First-principles data

At the HSE06 hybrid DFT level, a Si dangling bond (backed by three Si, a centre of the Pb family) with Sb in place of the Si near the interface of Si4O5N2 on (001) silicon (0.9 angstroms inside the silicon from interface 1) (remark: one site in one model; not checked against measurements) shows a passivation reaction energy (negative if exothermic) exchanging atoms with rhombohedral Sb and Si (Fermi level at mid-gap of Si) of -0.39 eV.
At the HISS level, a Si dangling bond (backed by two Si and one O) with Sb in place of the Si near the interface of La-doped HfO2/SiO2 on Si(001) (at a depth of 0.4 Å in Si, measured from interface 4 between its lower (001) face and SiO2) (remark: one site in one model; not checked against measurements) shows a passivation reaction energy (negative if exothermic) exchanging atoms with rhombohedral Sb and Si (Fermi level at mid-gap of Si) of -0.12 eV.